Simulation summary

At the scalar-relativistic r2SCAN level, an isolated system of one neutral argon atom and one neutral yttrium atom (lab energies for Ar on stationary Y, classical scattering off the repulsive wall of the lowest electronic state found) (remark: not checked against measurements) shows a nuclear contribution to the stopping cross section at 145 eV of 272 eV Å², a nuclear contribution to the stopping cross section at 435 eV of 472 eV Å², a nuclear contribution to the stopping cross section at 1449 eV of 759 eV Å² and a nuclear contribution to the stopping cross section at 4348 eV of 1090 eV Å².
According to r2SCAN, the bcc Mo(110) / Os2Al3-type Os2Al3(110) junction (stack order bottom → top, 13:3 coincidence-lattice match, strained by at most 1.9%, twist angle 2° between consecutive crystals' close-packed rows) (remark: an idealized interface) has a vertical spacing between the top Mo plane and the bottom Os2Al3 plane of 2.34 angstrom, a shortest Mo-Al distance between the lower Mo and the upper Os2Al3 of 2.65 angstrom and a shortest Mo-Os distance between the lower Mo and the upper Os2Al3 of 2.54 angstrom.
According to PBEsol, the band of the Ge-H stretch of GeH bonded to Cl and two Si (one mode per cell) at the reacting site before the step Cl* + H* → HCl(g) (with one atom from each of two neighbouring top atoms that aren't dimerised (GeH-Cl and GeH-H); each site atom also has an outer H) on H/Si(001)-(2×1) (fully covered apart from the reacting sites) (simulation cell of 2.4 nm²) has a d_avg of the bonds involved in the stretching mode of 1.557 angstrom.
At the rev-vdW-DF2 level, an Mo(100) substrate with a pseudomorphic Ir coating (remark: the same calculation in r2SCAN+rVV10 missed its lab check on wetting) shows a differential formation energy per atom of monolayer 1, unstrained bulk metal reference (wetting if negative) of -0.52 eV, an energy per atom to add ML 2, referenced to strain-free bulk metal of 0.79 eV, an energy per atom to add ML 3, referenced to strain-free bulk metal of 0.59 eV, a first-monolayer wetting energy per unit area relative to the bulk metal (negative = wetting) of -0.85 J m⁻², a binding energy per atom of the first monolayer relative to free atoms (positive = bound) of 8.23 eV and a subsurface burial energy of the first monolayer, per atom (negative if burial is favored) of 0.79 eV.